First-principles data

Q: What does r2SCAN+rVV10 give for a single nickel adatom on silver (111) subjected to 1.5% in-plane biaxial compression?
A: The nearest-neighbour distance to Ag at the preferred adsorption site is 2.53 Å, the perpendicular height over the clean surface's highest atom, in the most favorable site is 1.88 Å, the q$_{Bader}$ at the most stable adsorption site is 0.13 e, the absolute Hirshfeld spin moment of the adatom at its most stable site is 1.10 Bohr magnetons and the ΔE$_{hcp}$-fcc is 0.008 eV.